Calculated properties

According to LC-ωPBE-D3(BJ)/SMD//B3LYP-D4, the aqueous reaction HF + Zr(OH)3(OZrF2(OH)) → ZrF3(OH) + Zr(OH)4 (undissociated molecules at 1 mol/L in pure water, no explicit solvent) (remark: checked against only a few measurements; the continuum hydrates HF too weakly) has a Gibbs energy of reaction at 25 °C of -46.6 kJ/mol.
At the r²SCAN-D4/SMD//B3LYP-D4 level, the aqueous reaction with reactants HF and Si(OH)3(SiF3) and products SiHF3 and SiF(OH)3 (undissociated solutes at 1 mol L⁻¹ in pure water, no explicit solvent molecules) (remark: checked against only a few measurements; the continuum hydrates HF too weakly) shows a Gibbs energy of reaction at 25 °C of -170.5 kJ/mol.
According to PBE0-D3(BJ)/SMD//B3LYP-D4, the aqueous reaction with reactants S(O)2(OH)(OOH) and GeH3(GeH3) and products H2SO4 and GeH2(OH)(GeH3) (undissociated solutes at 1 mol L⁻¹ in pure water, no explicit solvent molecules) (remark: checked against only a few measurements) has a Gibbs energy of reaction at 25 °C of -370.7 kJ/mol.
According to ωB97M-V/SMD//B3LYP-D4, the aqueous reaction SiF3(N(CH3)(SiH3)) + HF → SiH3(NHCH3) + SiF4 (undissociated molecules at 1 mol/L in pure water, no explicit solvent) (remark: checked against only a few measurements; the continuum hydrates HF too weakly) has a Gibbs energy of reaction at 25 °C of -46.4 kJ/mol and an electronic energy of reaction of -39.8 kJ/mol.
At the ωB97M-V/SMD//B3LYP-D4 level, the aqueous reaction HCl + W(O)2(OH)(NHW(O)2(OH)) → W(O)2(OH)(NH2) + W(O)2Cl(OH) (undissociated molecules at 1 mol/L in pure water, no explicit solvent) (remark: checked against only a few measurements) shows a Gibbs energy of reaction at 25 °C of -54.2 kJ/mol and an electronic energy of reaction of -60.3 kJ/mol.
According to ωB97M-V/SMD//B3LYP-D4, the aqueous reaction with reactants H2O2 and SiH(OH)2(NHSiH3) and products SiH3(NH2) and SiH(OH)2(OOH) (undissociated solutes at 1 mol L⁻¹ in pure water, no explicit solvent molecules) (remark: checked against only a few measurements) has a Gibbs energy of reaction at 25 °C of -13.8 kJ/mol and an electronic energy of reaction of -9.8 kJ/mol.
At the LC-ωPBE-D3(BJ)/SMD//B3LYP-D4 level, Si(CH3)2(OSiH3)(CH2CH2CF3) + H3PO4 → Si(CH3)2(CH2CH2CF3)(OP(O)(OH)2) + SiH3(OH) in water (undissociated solutes at 1 mol L⁻¹ in pure water, no explicit solvent molecules) (remark: checked against only a few measurements) shows a Gibbs energy of reaction at 25 °C of 2.2 kJ/mol.
At the DLPNO-CCSD(T)/CBS//B3LYP-D4 plus ωB97M-V/SMD solvation level, the aqueous reaction HOCl + H16OSi10 (SMILES O[SiH]1[SiH]2[SiH2][SiH]3[SiH2][SiH]([SiH2]2)[SiH2][SiH]1[SiH2]3) → HCl + H16O2Si10 (SMILES O[Si]1(O)[SiH]2[SiH2][SiH]3[SiH2][SiH]([SiH2]2)[SiH2][SiH]1[SiH2]3) (undissociated solutes at 1 mol L⁻¹ in pure water, no explicit solvent molecules) (remark: checked against only a few measurements) shows a Gibbs energy of reaction at 25 °C of -351.3 kJ/mol.
At the DLPNO-CCSD(T)/CBS//B3LYP-D4 plus ωB97M-V/SMD solvation level, the aqueous reaction H10F2N4Si4 (SMILES F[Si]1(F)N[SiH2]N[SiH2]N[SiH2]N1) + H3PO4 → SiF2(OP(O)(OH)2)(NHSiH2NHSiH2NHSiH2NH2) (undissociated solutes at 1 mol L⁻¹ in pure water, no explicit solvent molecules) (remark: checked against only a few measurements) shows a Gibbs energy of reaction at 25 °C of -35.4 kJ/mol.
According to ωB97M-V/SMD//B3LYP-D4, the aqueous reaction with reactants H2O2 and Ti(OH)(OSiH3)3 and products Ti(OH)(OOH)(OSiH3)2 and SiH3(OH) (undissociated solutes at 1 mol L⁻¹ in pure water, no explicit solvent molecules) (remark: checked against only a few measurements) has a Gibbs energy of reaction at 25 °C of 14.5 kJ/mol and an electronic energy of reaction of 9.3 kJ/mol.
According to r²SCAN-D4/SMD//B3LYP-D4, the aqueous reaction Br2 + AlCl2(PH2)(H2O) → PH2Br + AlBrCl2(H2O) (undissociated molecules at 1 mol/L in pure water, no explicit solvent) (remark: checked against only a few measurements) has a Gibbs energy of reaction at 25 °C of -227.9 kJ/mol.
At the PBE0-D3(BJ)/SMD//B3LYP-D4 level, the aqueous reaction H2O + H16GeO2Si9 (SMILES [OH][Ge]1([OH])[SiH]2[SiH2][SiH]3[SiH2][SiH]([SiH2]2)[SiH2][SiH]1[SiH2]3) → H18GeO3Si9 (SMILES [OH][Ge]([OH])([OH])[SiH]1[SiH2][SiH]2[SiH2][SiH2][SiH2][SiH]([SiH2]2)[SiH2]1) (undissociated solutes at 1 mol L⁻¹ in pure water, no explicit solvent molecules) (remark: checked against only a few measurements) shows a Gibbs energy of reaction at 25 °C of 17.7 kJ/mol.
At the ωB97M-V/C-PCM//B3LYP-D4 level, the aqueous reaction HCl + Sn(OH)3(OSnF2(OH)) → SnF2Cl(OH) + Sn(OH)4 (undissociated molecules at 1 mol/L in pure water, no explicit solvent) (remark: checked against only a few measurements) shows a Gibbs energy of reaction at 25 °C of -54.6 kJ/mol.
At the DLPNO-CCSD(T)/CBS//B3LYP-D4 plus ωB97M-V/SMD solvation level, the aqueous reaction H2O2 + Sn(OH)(OSnOH) → Sn(OH)(OOH) + Sn(OH)2 (undissociated molecules at 1 mol/L in pure water, no explicit solvent) (remark: checked against only a few measurements) shows a Gibbs energy of reaction at 25 °C of -0.1 kJ/mol.
At the DLPNO-CCSD(T)/CBS//B3LYP-D4 plus ωB97M-V/SMD solvation level, the aqueous reaction with reactants HOCl and SiH(SiH3)(OSiH3)2 and products HCl and Si(OH)(SiH3)(OSiH3)2 (undissociated solutes at 1 mol L⁻¹ in pure water, no explicit solvent molecules) (remark: checked against only a few measurements) shows a Gibbs energy of reaction at 25 °C of -369.9 kJ/mol.
According to PBE0-D3(BJ)/SMD//B3LYP-D4, the aqueous reaction with reactants H2O and GeF2(OH)(SiH3) and products GeF2(OH)2 and SiH4 (undissociated solutes at 1 mol L⁻¹ in pure water, no explicit solvent molecules) (remark: checked against only a few measurements) has a Gibbs energy of reaction at 25 °C of 1.4 kJ/mol.